compound; space group; case; theory; volume [Å³ per atom]
(NO2)Zr6(SO4)5F15; P1, No. 1; NSP calculation; DFT (r2SCAN); 17
InGaTiO5; P-1, No. 2; -; r2SCAN+U; 11